Simulation summary

NiPdGeSi (space group Pmn2$_{1}$, No. 31) by DFT (PBE) => electronic DOS in a window of about ±0.2 eV centered on the Fermi energy 0.281 states/eV per atom
NbFeS$_{2}$Se$_{2}$ (space group P$\bar{6}$m2, No. 187) by rVV10 => lattice parameter a 3.364 Å, c lattice constant 12.09 Å, ρ 5.197 g/cm^3, nearest-neighbor distance averaged over all atoms 2.472 Å